a (201)-oriented CoNb4Si surface in P4/mcc (no spin) was studied in r2SCAN meta-GGA, where its work function φ equals 3.97 eV.

a (1-11)-oriented GaFe4Mn surface in P-1 was studied in r2SCAN meta-GGA, where its work function φ equals 4.06 eV.

Within r2SCAN meta-GGA, a (101)-oriented MoNb2Hf surface in Immm is found to have a work function φ of 3.71 eV.

Within r2SCAN meta-GGA, a (10-10)-oriented D019 Fe3Ge surface in P63/mmc is found to have a work function φ of 4.65 eV.

a (111)-oriented In2Pd surface in Fm-3m was studied in r2SCAN meta-GGA, where its work function φ equals 4.16 eV.

a (301)-oriented Pb8Te surface in I4/mmm was studied in r2SCAN meta-GGA, where its work function φ equals 3.86 eV.

Within r2SCAN meta-GGA, the (102) surface of HfTiRu2 in P4/mmm is found to have a work function φ of 4.42 eV.

The (120) surface of Nb3GaSi in Cmmm was studied in r2SCAN meta-GGA, where its work function φ equals 4.26 eV.

Within r2SCAN meta-GGA, a (110)-oriented Sn3NiY surface in Pbcm (no spin) is found to have a work function φ of 3.98 eV.

The (11-20) surface of Cr5Al8 in R3m was studied in r2SCAN meta-GGA, where its work function φ equals 4.37 eV.

a (201)-oriented Pd2PrSi surface in Pnma was studied in r2SCAN meta-GGA, where its work function φ equals 3.64 eV.

The (10-10) surface plane of Cu3Si (tricopper silicide) in P63/mmc was studied in r2SCAN meta-GGA, where its work function φ equals 4.56 eV.

Within r2SCAN meta-GGA, a (11-20)-oriented AlSc2 surface in P63/mmc is found to have a work function φ of 3.72 eV.

a (001)-oriented MgBaSi surface in P4/nmm was studied in r2SCAN meta-GGA, where its work function φ equals 1.58 eV.

a (11-20)-oriented Bi3CuZr5 surface in P63/mcm was studied in r2SCAN meta-GGA, where its work function φ equals 3.93 eV.

The (001) surface of ScCo2Si2 in I4/mmm (no spin) was studied in r2SCAN meta-GGA, where its work function φ equals 3.26 eV.

a (11-20)-oriented Sn3Zr5B surface in P63/mcm was studied in r2SCAN+rVV10, where its work function φ equals 4.37 eV.

a (101)-oriented Bi2RhCa surface in P4/nmm was studied in r2SCAN meta-GGA, where its work function φ equals 4.11 eV.

Within r2SCAN meta-GGA, a (001)-oriented Cu4KS3 surface in P4/mmm is found to have a work function φ of 1.69 eV.

Within r2SCAN meta-GGA, a (331)-oriented W2VTi surface in Fm-3m is found to have a work function φ of 4.34 eV.

Within r2SCAN meta-GGA, a (112)-oriented Ir3Ge surface in I4/mcm is found to have a work function φ of 5.04 eV.

Within DFT (PBEsol), the (213) surface of Y3ZnIn2 in P4/mmm is found to have a work function φ of 3.46 eV.

The (10-10) surface of Fe5Ni2 in R-3m was studied in r2SCAN meta-GGA, where its work function φ equals 4.19 eV.

Within r2SCAN+rVV10, a (111)-oriented ZnLa2Sb4 surface in P-4m2 is found to have a work function φ of 3.77 eV.

a (100)-oriented WSi surface in P213 was studied in r2SCAN meta-GGA, where its work function φ equals 4.35 eV.

Within r2SCAN meta-GGA, a (10-10)-oriented AlMg2Sm3 surface in P-3m1 is found to have a work function φ of 3.27 eV.

Within r2SCAN meta-GGA, a (001)-oriented Zr4YN4 surface in I4/m is found to have a work function φ of 2.44 eV.

a (112)-oriented ZnNi3 surface in I4/mmm was studied in r2SCAN meta-GGA, where its work function φ equals 4.86 eV.

a (102)-oriented NiLaLi surface in Pnma (no spin) was studied in r2SCAN meta-GGA, where its work function φ equals 2.69 eV.

a (013)-oriented NiCoY surface in Imma was studied in r2SCAN meta-GGA, where its work function φ equals 3.51 eV.

Within r2SCAN meta-GGA, a (110)-oriented Heusler AlMnFe2 surface in Fm-3m is found to have a work function φ of 4.79 eV.

Within r2SCAN meta-GGA, a (10-1)-oriented TiLa2N3 surface in C2/c is found to have a work function φ of 2.18 eV.